When a C atom (in C7H12NOZr; bonded to H, 2 C and Zr; one of 5 alike) of the adsorbed product of the step O-Zr(C5H5)(NMe2)2* + H2O → O-Zr(C5H5)(NMe2)(OH)* + HNMe2 (earlier: ZrCp(NMe2)3 binds at O-H and loses NMe2 as HNMe2) on hydroxylated α-cristobalite SiO₂(101) (single silanols, 4.9 OH/nm²) (surface concentration Γ = 0.61 nm⁻²) is calculated with r2SCAN+rVV10 (remark: the product may have lower forms), the C–H bond length is 1.08 Å, the minimum bond distance r_min(C–C) is 1.41 Å, the longest C-C bond distance is 1.42 Å, the C–Zr bond length is 2.53 Å and the vertical distance above the highest heavy atom of the adsorbate-free surface is 1.9 Å.